When MgHgC4N4S4 in I-4 is calculated with HSE, the average electron effective mass is 1.76 m₀.

When Ca6Se3TeS2 in C2/m is calculated with mBJ (remark: doubtful), the average electron effective mass is 0.47 m₀.

We ran r2SCAN+D3(BJ) on BaZnOTe in P63mc and found that its average electron effective mass is 0.21 m₀.

We ran HSE12 on ordered Cs0.5K0.5Br in R-3m and found that its average electron effective mass is 0.38 m₀.

We ran vdW-DF3-opt2 on TaBiO5 in P4/n and found that its average electron effective mass is 0.50 m₀.

We ran mTASK on CaGaAlS4 in Cmcm and found that its average electron effective mass is 0.51 m₀.

When ScGa6AlN8 in P-42m is calculated with r²SCAN, the average electron effective mass is 0.24 m₀.

We ran r²SCAN on YSc5WO12 in P1 (remark: doubtful) and found that its average electron effective mass is 4.33 m₀.

We ran GGA-PBEsol on Ba3MoO6 in C2/m and found that its average electron effective mass is 0.81 m₀.

We ran GGA-PBEsol on Mg4SnS5 in Immm and found that its average electron effective mass is 0.37 m₀.

When LiAgZnSiSe3Te in P1 is calculated with optB88-vdW, the average electron effective mass is 0.15 m₀.

When Rb3HCl2 in P-3m1 is calculated with GAM, the average electron effective mass is 0.48 m₀.

We ran AM05 on KInS2 in P3m1 and found that its average electron effective mass is 0.22 m₀.

When NaAgCdGeSe4 in I-4 is calculated with DFT-LDA, the average electron effective mass is 0.10 m₀.

We ran GGA-PBEsol on LuScCu2O2Se2 in P4mm (remark: doubtful) and found that its average electron effective mass is 0.22 m₀.

We ran MS0 on SrCO3 in R3m and found that its average electron effective mass is 0.85 m₀.